DFT results

[GGA-PBE] HfZr3O8 [C2/m]: enthalpy of formation = -3.41 eV atom⁻¹
[GGA-PBEsol] ordered Ge0.1Si0.9 [#119]: enthalpy of formation = 0.00 eV atom⁻¹
[GGA-PBE] Ga2NP [#156]: enthalpy of formation = -0.18 eV atom⁻¹
[PET-OMat-S (machine-learned potential)] Sr2Zn5Cd5 [P-6m2]: enthalpy of formation = -0.17 eV atom⁻¹
[revPBE] SbTaO4 [Cmmm] (remark: doubtful: it includes the strain energy of another functional's geometry): enthalpy of formation = -1.87 eV atom⁻¹
[GGA-PBEsol] TaNb4N5 [C2/m]: enthalpy of formation = -1.20 eV atom⁻¹
[GGA-PBEsol] ordered Al0.5Ga0.5Sb [#115]: enthalpy of formation = -0.12 eV atom⁻¹
[MACE-MPA-0 (machine-learned potential)] YSc2InN4 (yttrium scandium indium nitride) [#99]: enthalpy of formation = -1.29 eV atom⁻¹
[LDA] Pd3Mn3AsP2 [#174] (remark: doubtful: it includes the strain energy of another functional's geometry): enthalpy of formation = -0.23 eV atom⁻¹
[GGA-PBE] Zr4CBi4 [#139] (remark: doubtful: it includes the strain energy of another functional's geometry): enthalpy of formation = 0.25 eV atom⁻¹
[revTPSS] LaB12Si [#123] (remark: doubtful: it includes the strain energy of another functional's geometry): enthalpy of formation = -0.05 eV atom⁻¹
[MACE-MPA-0 (machine-learned potential)] CaCu2O2 (calcium copper oxide) [#141]: enthalpy of formation = -1.51 eV atom⁻¹